First-principles data

formula; symmetry; case; functional; remark; Hf-177 isotropic HFCC [MHz]; ¹⁷⁷Hf anisotropic hyperfine parameter b (A∥ = a + 2b) [MHz]
o-HfO2; Pca21, #29; complex of a substitutional scandium impurity at the hafnium site and a substitutional tantalum impurity at the hafnium site (ScHf–TaHf), charge -1, spin 1/2, about C1 symmetry, nucleus: Hf with 7 O at 2.04 to 2.23 Å, 3.45 Å from the atom with the most spin; HSE; "hardly checked against measurements for such a metal; the electron may be partly the host's own; the isotropic part lacks core polarization"; 17.6; -0.38